Simulation summary

compound  space group  case  lab value  method  remark  result
CoPdGe  P4/nmm  (100) surface, 5.4 Å film  -  r2SCAN  doubtful  work function φ 4.61 eV
tetragonal In4NP2Sb  P-4m2, no. 115  arsenic at the phosphorus position (As_P), 1 in every 8 substituted  -  PBE  -  substitution energy 0.05 eV
rhombohedral ordered Ga0.4Al0.6As (11-20)  R3m, no. 160  slab thickness = 4.1 Å  -  LDA  doubtful: it includes the strain energy of another functional's geometry  γ_surf 0.71 J/m²
orthorhombic LaMnSi2 (001)  Cmcm, no. 63  slab thickness = 8.0 Å  -  PBEsol  -  density of states N(E) averaged over approximately EF ± 0.2 eV 0.640 states/eV per atom; spin polarization around the Fermi energy -11.67 %; largest local magnetic moment (spin contribution) 2.670 μ_B
alpha-arsenic triselenide  -  freestanding sheet, 3 ML  bulk As2Se3 (phase not stated): smallest direct gap = 2.2 eV (single crystal, optical absorption and photoconduction)  PBE0@PBE  -  computed minimum direct band gap 3.120 eV
chalcopyrite Ga2PAs  I-42d  (110) surface, 9.8 Å film  -  PBE+D3  doubtful: it includes the strain energy of another functional's geometry  γ_surf 0.88 J/m²
orthorhombic FeCoB (110)  Fmmm, no. 69  slab thickness = 7.1 Å  -  PBE  -  work function φ 4.22 eV
tetragonal Ti2RuAl (110)  P4/mmm, no. 123  slab thickness = 8.8 Å  -  PBE  -  computed Eg 0.00 eV
rhombohedral MoSeTe  R3m, no. 160  -  -  LDA  -  effective mass of electrons 0.53 mₑ
monoclinic ordered SnS1.5Se0.5  C2/m, no. 12  freestanding sheet, 1L  -  TPSS  doubtful: it includes the strain energy of another functional's geometry  enthalpy of formation -0.42 eV/atom
L10 NiPt (101)  -  slab thickness = 13.0 Å  -  r2SCAN  doubtful: it includes the strain energy of another functional's geometry  γ_surf 1.78 J/m²
stannite copper cadmium tin sulfide  -  nitrogen at the sulfur position (N_S), 1 in every 16 substituted  -  r2SCAN  -  unit-cell edge length a 5.519 Å; lattice parameter c 10.83 Å; average bond length at the dopant site (4 nearest neighbors) 2.035 Å; relative change in volume per atom -2.697 %
TaNbN2  Imm2  -  -  MACE-MPA-0 (machine-learned potential)  -  frequency of the lowest Γ-point optical mode (negative values denote imaginary frequencies) 178.5 1/cm
β-NaS  P63/mmc  (11-20) surface, 9.0 Å film  -  PBE  -  γ_surf 0.38 J/m²
willemite-II silicon nitride  -  neutral missing silicon atom (v_Si), Si-rich case, periodic cell with 28 atoms  -  rSCAN  doubtful: it includes the strain energy of another functional's geometry  defect formation energy 10.57 eV
scandium antimonide  -  (001)-cut slab, approximately 12 Å thick, with Gd on the outermost Sc sites  -  LDA (VWN)  -  density of states N(E) averaged over approximately EF ± 0.2 eV 0.206 states/eV per atom; spin polarization around the Fermi energy 1.90 %; largest local magnetic moment (spin contribution) 6.940 μ_B